Calculations on Ge_Pd⁰ (4-fold site) in CaPd₂GaGe (space group P4/nmm, tetragonal) (supercell size: 30 atoms) with r²SCAN yield a mean outward relaxation of the nearest neighbours around the defect of 0.065 Å and a greatest distance moved by any host atom of 0.066 Å.